Simulation summary

ordered MgSe$_{0.75}$S$_{0.25}$ [R3m], element: Se | r2SCAN | mean screening shift of the Se 3d5/2 core level 1.38 eV